First-principles data

Q: What does r2SCAN+rVV10 give for non-crystalline As45Te29Se26 (at.%) (remark: a learned potential made the glass)?
A: The harmonic vibrational heat capacity per unit mass at 100 K is 0.203 J/g·K, the harmonic vibrational heat capacity per unit mass at 150 K is 0.235 J/g·K, the harmonic vibrational heat capacity per unit mass at 200 K is 0.250 J/g·K, the harmonic vibrational heat capacity per unit mass at 250 K is 0.258 J/g·K, the harmonic vibrational heat capacity per unit mass at 300 K is 0.262 J/g·K and the harmonic vibrational heat capacity per unit mass at 400 K is 0.267 J/g·K.

Q: What does r2SCAN+rVV10 give for non-crystalline (Al2O3)0.5(Sc2O3)0.318(SiO2)0.182 (remark: a learned potential made the glass)?
A: The harmonic vibrational heat capacity per unit mass at 100 K is 0.234 J/g·K, the harmonic vibrational heat capacity per unit mass at 150 K is 0.398 J/g·K, the harmonic vibrational heat capacity per unit mass at 200 K is 0.538 J/g·K, the harmonic vibrational heat capacity per unit mass at 250 K is 0.649 J/g·K, the harmonic vibrational heat capacity per unit mass at 300 K is 0.736 J/g·K and the harmonic vibrational heat capacity per unit mass at 400 K is 0.854 J/g·K.

Task: estimate the r2SCAN+rVV10 result for non-crystalline C46N30Si24 (2.791 g/cm3) (remark: a learned potential made the glass).
Answer: harmonic vibrational heat capacity per unit mass at 500 K 1.06 J/g·K and harmonic vibrational heat capacity per unit mass at 600 K 1.16 J/g·K

Q: What does r2SCAN+rVV10 give for non-crystalline SiO2–ZrO2 (76 mol% SiO2, 24 mol% ZrO2) (remark: a learned potential made the glass; the cells have voids)?
A: The harmonic vibrational heat capacity per unit mass at 500 K is 0.801 J/g·K and the harmonic vibrational heat capacity per unit mass at 600 K is 0.849 J/g·K.